According to r²SCAN, AgCdCuS₄Si (I4̄, No. 82) has a distance to the next valence band of 0.00 eV.
According to r²SCAN, Au4Sn3Bi (Cmmm) has a reflectance (450 nm) of 85 %, a reflectance (550 nm) of 81 %, a reflectance (633 nm) of 80 % and a reflectance (650 nm) of 80 %.